First-principles data

the reaction Ru(Me-amd)2(CO)2* → Ru(Me-amd)(CO)2* + Me-amd* on Ru(10-15) precovered with 1.8 Me-amd per nm², 1.69 nm² cell, Me-amd: N,N'-dimethylacetamidinate / optB88-vdW//rev-vdW-DF2 (remark: the same calculation in rev-vdW-DF2 missed its lab check on clean surfaces' barriers; the barrier may be far too high, as the path may not begin at the reactant's lowest pose) / intrinsic activation energy of the surface step, from the adsorbed reactant: 0.38 eV / transition-state energy referenced to the vapor-phase reactant: -3.71 eV
a single Ta adatom at a close-packed step of Rh(100) / GGA-PBEsol (remark: the same calculation in r2SCAN+rVV10 missed its lab check on barriers) / Ea for hopping on the upper terrace: 1.401 eV / migration barrier along the step bottom, by hopping: 0.893 eV / energy barrier for an adatom at the upper step edge to hop down to the lower terrace: 2.089 eV / EES (hopping), descent saddle relative to terrace saddle: 0.989 eV / Ea for step descent by exchange (initial state at the upper step edge): 0.797 eV / Schwoebel barrier for exchange at the step edge (descent saddle less terrace saddle): -0.303 eV
reaction TaH2Cp2* → TaH2(Cp)* + (Cp)* on N-terminated ε-TaN(10-11) / optB88-vdW//rev-vdW-DF2 (remark: this method puts whole depositions too far uphill; an adsorbate's ring lies on the surface, and has nearly left its metal) / reaction energy for separately adsorbed reactants and products: -1.29 eV
zincblende GaAs, H–O complex (H_i–O_As), spin state with total moment 1 μB for defect charge +1 and 0 μB for defect charge 0, metastable form of the defect at charge 0 / DD-r²SCAN + one-dimensional multiphonon theory with HSE06 coupling (remark: one charge is never the lowest (negative U); it has rearranged away from the named sites; one vibration describes it poorly; from an extrapolated curve; such values missed their lab check badly, and real capture can be far faster) / hole capture cross section by direct multiphonon emission at 300 K for the defect in charge state 0: 1e-15 cm²